DFT results

formula  space group  method  result  lab value
ε-In₂S₃  -  r²SCAN  ab-plane hole mass 0.94 m0; m*h,∥c 1.1 m0  -
pyrite-type MnTe₂  -  r²SCAN+rVV10  ratio of bulk modulus to shear modulus 1.52; P-wave velocity VP 3.62 km/s; transverse speed of sound 2.15 km/s; average sound velocity 2.38 km/s; Debye temperature 235 K; minimum lattice thermal conductivity κ_min 0.49 W/mK  -
GeS  P21/m  r²SCAN+rVV10  rate of change of the band gap with pressure -191 meV/GPa; calculated volumetric deformation potential of the energy gap 4.73 eV; calculated slope of the minimum direct gap vs. ln(V/V0) 3.64 eV; inverse volume compressibility 24.7 GPa  GeS (alpha-SnS type, Pnma): bulk modulus = 40.7 GPa
CuCa₂F₆  P4₂/mnm  r²SCAN  magnetization M 0.11 μ_B/atom  -
Ti12Sb3Te  Pmmm  r²SCAN  occupation n_5s per Te atom 1.6; occupied Te 5s band centre relative to EF -13.35 eV; occupation n_5p per Te atom 4.3; occupied Te 5p band centre relative to EF -5.38 eV  -
LiGa(NH2)4  P21  r²SCAN+rVV10  Vzz(Li) -0.068 ×10²¹ V/m²; asymmetry parameter of the electric field gradient at Li 0.77; size of the Li NMR quadrupolar coupling CQ 0.065 MHz; highest-frequency Li NQR line 0.036 MHz; Vzz(Ga) -1.15 ×10²¹ V/m²; asymmetry parameter of the electric field gradient at Ga 0.82  -
Pt₅CoFe₂  Pbam  r²SCAN  magnetization M 1.34 μ_B/atom  -
V₂NbSi₆  C222  r²SCAN  size of the V NMR quadrupolar coupling CQ 2.73 MHz; highest-frequency V NQR line 0.537 MHz  -